crystal  space group  system  method  remark  result  observed
GdNa2KBr6  R3  -  r2SCAN+rVV10  the magnetic order is undecided  largest atom-resolved magnetic moment 6.97 μB; saturation magnetization 0.25 T; ferromagnetic stabilization energy relative to the lowest competing magnetic order 0.0 meV per magnetic atom  -
half-Heusler MgCuSb  F-43m  -  r2SCAN, from the Fermi surface  -  average plasma frequency 2.22 eV  -
Sr2MgB2O6  C2/m  -  r2SCAN+rVV10  -  formation energy per atom -3.11 eV/atom  -
Mg3N2  Ia-3  -  r²SCAN  -  lattice thermal conductivity along the a axis at 300 K from the Boltzmann transport equation with r2SCAN 14.47 W m-1 K-1; lattice thermal conductivity along the b axis at 300 K (BTE, r2SCAN) 14.47 W m-1 K-1; κL along c at 300 K (r2SCAN-BTE) 14.47 W m-1 K-1; Λ50 at 300 K (phonon BTE, r2SCAN) 68.5 nm; lattice contribution to the thermal conductivity at 300 K (directional average, single isotope per element, r2SCAN + BTE) 14.93 W m-1 K-1; relative weight of four-phonon processes in the scattering of heat-conducting phonons at 300 K (r2SCAN Boltzmann transport) 1.7 %  -
GaSbS4  P2/m  -  Boltzmann equation in r2SCAN+rVV10  -  relative coherence contribution to the lattice thermal conductivity at 300 K (BTE, r2SCAN) 3.00 %; r2SCAN Boltzmann-transport lattice thermal conductivity anisotropy (highest/lowest direction) at 300 K 4.44; smallest eigenvalue of the κL tensor at 300 K (r2SCAN-BTE) 1.92 W m-1 K-1; ⟨Γ/ω⟩ (phonon BTE, r2SCAN, 300 K) 3.00 %; average κL at 300 K (BTE, r2SCAN) 5.84 W m-1 K-1  -
Ir3Pr2Si5  Ibam  -  r²SCAN  4f levels left out  theoretical energy gap 0.00 eV  -
Cd2GeS4  I-42m  -  r2SCAN+rVV10  -  theoretical density 4.08 g/cc; energy above the lowest-energy combination of other phases 6 meV per atom; cohesion energy 3.34 eV/atom  -
β-K2SO4-type dirubidium molybdate  -  gap: G0W0, wavelength: 193, period: 100, width: 30, height: 150  r2SCAN+U with the gap of G0W0 from r2SCAN, with independent particles  -  thin-film refractive index (n) at λ = 193 nm 1.99; film extinction coefficient at 193 nm 0.00  -
Ga2GeTe  I-42d  -  r²SCAN  -  V/N 26.5 Å³ per atom  -
GaSc2C  P63/mmc  (20-21) slab  r²SCAN  -  surface energy 1.18 J/m2  -
Sn3Ti10Sb3  P-62m  (10-10) slab  r2SCAN+rVV10  -  surface energy 1.57 J/m2  -
GaFeBi2O6  P1  -  r2SCAN+U  -  largest atom-resolved magnetic moment 3.77 μB; saturation magnetization 0.00 T; ferromagnetic stabilization energy relative to the lowest competing magnetic order -78 meV per magnetic atom  -
CdAlSbTe  Pca21  -  r²SCAN  -  ε∞ (r2SCAN) 8.71  -
V2MnO5  Cmcm  -  HSE06  -  net magnetic moment μ 0.00 μ_B/atom  -
CuCa2Si  Amm2  -  r²SCAN  -  net magnetic moment μ 0.00 μ_B/atom  -
Pd7Li  Fm-3m  -  r²SCAN  -  V/N 14.6 Å³ per atom  -
LuYO2(O2)  Cm  -  HSE06  -  theoretical minimum direct band gap 5.93 eV  -
UCaLi2F8  I-4  -  r2SCAN+U  -  theoretical density 4.93 g/cc; energy above the lowest-energy combination of other phases 4 meV per atom  -
BeCdSe2  I-42d  temperature: 300  r²SCAN  -  κL along c at 300 K (r2SCAN-BTE) 6.29 W m-1 K-1  -
ScSb (scandium monoantimonide)  P63/mmc  -  r2SCAN+rVV10  -  theoretical density 5.45 g/cc; energy above the lowest-energy combination of other phases -197 meV per atom; cohesion energy 4.63 eV/atom; total density of states (TDOS) at EF 0.17 per eV per atom  ScSb (Fm-3m): cohesive energy = 774 kJ/mol (heats of formation)
Al2Y4O  I4/mmm  -  Boltzmann equation in r2SCAN  -  relative coherence contribution to the lattice thermal conductivity at 300 K (BTE, r2SCAN) 4.73 %; ⟨Γ/ω⟩ (phonon BTE, r2SCAN, 300 K) 7.94 %  -
ordered ZnTe0.5Se0.5  P-4m2  -  an optimally tuned hybrid (PBE-based)  -  tuned short-range exact-exchange admixture 33.8 %; quadratic spread of the Wannier function used to tune the functional 3.60 Å²  -
Zr2Si  I4/mcm  -  isotropic Eliashberg theory in r2SCAN  -  r2SCAN superconducting transition temperature from isotropic Eliashberg theory including any spin-orbit correction 0.0 K  -
CrB-type yttrium monosilicide  -  -  r²SCAN  -  formation energy per atom -0.90 eV/atom  formation enthalpy = -135 kJ/mol (298 K)